At the DFT-HSE06 level, O added to a regular Si-Si bond near the interface of SiO2 on unstrained Si0.25Ge0.75(001) (0.7 Å deep in Si0.25Ge0.75, measured from interface 2) (remark: one site in one model; its rebonding leaves an atom further out short of a bond; this method missed its lab check) shows an isotropic hyperfine coupling constant A_iso of the 29Si nucleus with the most spin density, charge state -1 of -483.7 MHz.
At the DFT-HSE06 level, a regular Si-Si bond with added H and NH2 near the interface of nitrided SiO2 on Si(001) (1.2 angstroms inside the silicon from interface 1) (remark: one site in one model; this method missed its lab check) shows an isotropic hyperfine coupling constant A_iso of the 29Si nucleus with the most spin density, charge state +1 of -138.6 MHz.
At the DFT-HSE06 level, a Si vacancy with added H near the interface of pseudomorphic Si0.75Ge0.25 on Si(001) (3.4 Å deep in Si0.75Ge0.25, measured from interface 1) (remark: one site in one model; this method missed its lab check) shows an isotropic hyperfine coupling constant A_iso of the 29Si nucleus with the most spin density, charge state -2 of -465.3 MHz.
At the DFT-HSE06 level, an H-containing Si vacancy near the interface of Si3N4 on (001) Si (3.8 angstroms inside the silicon from interface 1) (remark: one site in one model; this method missed its lab check) shows an isotropic hyperfine coupling constant A_iso of the 29Si nucleus with the most spin density, charge state -2 of -412.5 MHz.
According to DFT-HSE06, a Ge vacancy near the SiO2/Si0.75Ge0.25(001) interface (Si0.75Ge0.25 strained to Si) (in the Si0.75Ge0.25, 6.1 Å away from interface 2, site bonded to 1 germanium and 3 silicon atoms) (remark: one site in one model; this method missed its lab check) has an isotropic hyperfine coupling constant A_iso of the 29Si nucleus with the most spin density, charge state -1 of -438.1 MHz.